Compound, Symmetry, Functional, in-plane ρλ product [10⁻¹⁶ Ω m²], ρλ product along [001] [10⁻¹⁶ Ω m²], Poisson's ratio (Voigt–Reuss–Hill average), Longitudinal wave speed c_L in a polycrystal [km s⁻¹], Isotropic aggregate V_S [km s⁻¹], Θ_D (elastic) [K]
CaRuCoSi2, I-4m2, PBEsol, 14.93, 10.79, 0.257, 6.410, 3.667, 485.2
CaLa2Se3, P-3m1, PBEsol, 18.09, 59.11, 0.276, 4.401, 2.447, 271.7